Calculated properties

ωB97M-V without VV10//ωB97X-D3(BJ) gives gaseous Sb(vinyl)2 (name: divinylantimony) (remark: not checked against measurements) a mean static electronic polarizability of 14.8 Å³. hybrid DFT (HSE06) gives an O vacancy near the interface of amorphous Al2O3 on amorphous InGaZnO4 (6.6 Å into the amorphous InGaZnO4 from interface 2, at a site bonded to 2 Ga + 1 In + 1 Zn) (remark: one site in one model; a metastable level; the glass itself may hold the carrier; includes a wider rearrangement of the stack; not converged with the cell's size; this method missed its lab check; includes rebonding) a vertical level above valence band of amorphous InGaZnO4 (charge +1 to 0) of 3.09 eV, a relaxation energy after the vertical transition (charge +1 to 0) of 0.83 eV, a vertical level above valence band of amorphous InGaZnO4 (charge 0 to +1) of 1.06 eV, a relaxation energy after the vertical transition (charge 0 to +1) of 1.19 eV and a mass-weighted displacement ΔQ between the charge states (+1/0) of 9.2 amu^½ Å. hybrid DFT (HSE06) predicts that a Si atom (bonded to 1 O at 1.64 Å, 2 N at 1.73 to 1.76 Å and 1 Si at 2.52 Å; 1.4 Å from the defect's centre; 5.0 Å into the amorphous Si4O5N2 from the interface) at an O vacancy (charge 0; 4.8 Å into the amorphous Si4O5N2 from the interface) in a stack of Si4O5N2/Si(001) interface (remark: one small model of the interface) has an intrinsic-atomic-orbital (IAO) charge of Si (ground state) of 1.19 e. DFT (LDA) gives Y-substituted Pbca Hf0.5Zr0.5O2 (antipolar orthorhombic), Y/(all cations) = 6.25%, compensating O vacancy site fraction = 1.56% (polar-phase (001) in-plane lattice, ε_∥ = -1%, this phase in its lowest-energy epitaxial orientation, single quasirandom Hf15Zr15Y2O63 supercell) (remark: not checked against measurements) an energy relative to the polar Pca21 film of -15.8 meV per formula unit. HSE06 on r2SCAN geometries predicts that an In atom (bonded to 5 O; 2.67 Å from the defect) at interstitial H (charge +1; as a hydroxyl; nearest metals Ga at 2.4 Å, In at 2.7 Å, Ga at 2.8 Å, In at 2.9 Å and In at 3.1 Å) in non-crystalline In-Ga oxide of metal composition In:Ga = 1:1 (remark: such values missed their lab check, which had only other elements; a learned potential made the glass; includes a lasting rearrangement of the glass) has a quadrupole coupling C_Q of ¹¹⁵In of 233 MHz. rev-vdW-DF2//r2SCAN+rVV10 predicts that the reaction In(OiPr)3* + 3 H* (on O) → In vacancy holding 3 H + In(OiPr)3(g) at a top In atom (originally bonded to 5 O) on pristine bixbyite In2O3(111) surface (simulation cell with a 1.78 nm² cross-section parallel to the surface) (remark: not checked against measurements; a state may be metastable) has a desorption energy of the etch product of 3.77 eV. rev-vdW-DF2 gives Al-terminated Al3Ta(110) with an adsorbed F atom (remark: this method missed its lab check) an adsorption energy (negative if bound) of -5.58 eV and a formation energy (against HF(g) and H2(g)) of -1.69 eV. hybrid DFT (HSE06) gives a Si atom (bonded to 4 Si at 2.35 to 2.36 Å; 8.6 Å into the Si from the interface) in a stack of SiO2/Si(111) (model 2) (remark: one small model of the interface) an intrinsic-atomic-orbital (IAO) charge of Si (ground state) of 0.00 e.